First-principles data

Calculations on SrMnNiAs$_{2}$ (I-4m2) with PBEsol (remark: without LO-TO splitting) yield an ω$_{max}$(Γ) of 274 cm⁻¹.

With Stillinger-Weber (force field), we obtain for Cd$_{3}$Hg$_{2}$STe$_{4}$ (R3m) (remark: without LO-TO splitting) an ω$_{max}$(Γ) of 329 cm⁻¹.

Calculations on Fe2Pd8Sb (C2/m) with PET-OMat-S (machine-learned potential) (remark: without LO-TO splitting) yield an ω$_{max}$(Γ) of 213 cm⁻¹.

With MACE-MPA-0 (machine-learned potential), we obtain for Mn$_{2}$IrAl (F-43m) (remark: without LO-TO splitting) an ω$_{max}$(Γ) of 299 cm⁻¹.

Calculations on Au$_{5}$CuBi$_{4}$ (I4) with PBEsol (remark: without LO-TO splitting) yield an ω$_{max}$(Γ) of 188 cm⁻¹.

Calculations on V$_{2}$Ru$_{2}$Ga (Cmcm) with PBEsol (remark: without LO-TO splitting) yield an ω$_{max}$(Γ) of 318 cm⁻¹.

Calculations on Mn$_{2}$GeI$_{6}$ (P-31m) with rVV10 (remark: not the ground state; without LO-TO splitting) yield an ω$_{max}$(Γ) of 166 cm⁻¹.

Calculations on Pb$_{4}$CdS$_{5}$ (I4) with PBEsol (remark: without LO-TO splitting) yield an ω$_{max}$(Γ) of 227 cm⁻¹.

With PBEsol, we obtain for V$_{7}$Rh (I4/mmm) (remark: without LO-TO splitting) an ω$_{max}$(Γ) of 316 cm⁻¹.

Calculations on MoAlN$_{2}$ (P3m1) with PBEsol (remark: without LO-TO splitting) yield an ω$_{max}$(Γ) of 733 cm⁻¹.

With PBEsol, we obtain for YScN2 (I41/amd) (remark: without LO-TO splitting) an ω$_{max}$(Γ) of 482 cm⁻¹.

Calculations on RuIrCo$_{3}$ (Imm2) with PBEsol (remark: without LO-TO splitting) yield an ω$_{max}$(Γ) of 254 cm⁻¹.

With PET-OMAD-S (machine-learned potential), we obtain for La$_{8}$Ag$_{2}$Al (C2/m) (remark: without LO-TO splitting) an ω$_{max}$(Γ) of 251 cm⁻¹.

Calculations on FeAl$_{6}$Si$_{2}$ (P-62m) with PBEsol (remark: without LO-TO splitting) yield an ω$_{max}$(Γ) of 363 cm⁻¹.

Calculations on Rb$_{2}$HOCl (P2$_{1}$/m) with PBEsol (remark: without LO-TO splitting) yield an ω$_{max}$(Γ) of 3745 cm⁻¹.

Calculations on FrPbCO3F (P-6m2) with PET-MAD-S 1.6 (machine-learned potential) (remark: without LO-TO splitting) yield an ω$_{max}$(Γ) of 1399 cm⁻¹.

Calculations on MgCd$_{2}$SSe$_{2}$ (Cmc2$_{1}$) with PBEsol (remark: without LO-TO splitting) yield an ω$_{max}$(Γ) of 341 cm⁻¹.

With PBEsol, we obtain for Au$_{2}$AgInSb (P3m1) (remark: without LO-TO splitting) an ω$_{max}$(Γ) of 128 cm⁻¹.

Calculations on Hf$_{3}$Fe$_{2}$Cu (P4/mmm) with SevenNet-0 (machine-learned potential) (remark: without LO-TO splitting) yield an ω$_{max}$(Γ) of 174 cm⁻¹.

Calculations on CoNi3Cu2 (Pmn21) with PBEsol (remark: without LO-TO splitting) yield an ω$_{max}$(Γ) of 299 cm⁻¹.

With Stillinger-Weber (force field), we obtain for Cd$_{2}$HgSe$_{2}$Te (Cm) (remark: without LO-TO splitting) an ω$_{max}$(Γ) of 243 cm⁻¹.

Calculations on Pt$_{2}$CuZn (I4/mmm) with PET-MAD-S 1.6 (machine-learned potential) (remark: without LO-TO splitting) yield an ω$_{max}$(Γ) of 215 cm⁻¹.

With MACE-MPA-0 (machine-learned potential), we obtain for Ta$_{2}$WMo$_{3}$N$_{4}$ (P4mm) (remark: without LO-TO splitting) an ω$_{max}$(Γ) of 490 cm⁻¹.

With PET-MAD-S 1.6 (machine-learned potential), we obtain for AuSbS$_{2}$ (P-1) (remark: without LO-TO splitting) an ω$_{max}$(Γ) of 399 cm⁻¹.

Calculations on Sc$_{3}$ZnAl$_{2}$ (P4/mmm) with PBEsol (remark: without LO-TO splitting) yield an ω$_{max}$(Γ) of 288 cm⁻¹.

With PET-OMAD-S (machine-learned potential), we obtain for TiCuB (Cmcm) (remark: without LO-TO splitting) an ω$_{max}$(Γ) of 849 cm⁻¹.

With MACE-MPA-0 (machine-learned potential), we obtain for LaIrSb (P-62m) (remark: without LO-TO splitting) an ω$_{max}$(Γ) of 159 cm⁻¹.

With PBEsol, we obtain for Y$_{4}$CN (Imma) (remark: without LO-TO splitting) an ω$_{max}$(Γ) of 488 cm⁻¹.

With PBEsol, we obtain for Co2AgCu2Al5 (Cm) (remark: without LO-TO splitting) an ω$_{max}$(Γ) of 397 cm⁻¹.

Calculations on Hg$_{2}$ZnSeTe$_{2}$ (Cm) with PBEsol (remark: without LO-TO splitting) yield an ω$_{max}$(Γ) of 207 cm⁻¹.

With PBEsol, we obtain for La$_{2}$CoAlO$_{6}$ (R-3) (remark: without LO-TO splitting) an ω$_{max}$(Γ) of 744 cm⁻¹.

With PET-OMat-S (machine-learned potential), we obtain for LiFeSn2O6 (C2/c) (remark: not the ground state; without LO-TO splitting) an ω$_{max}$(Γ) of 636 cm⁻¹.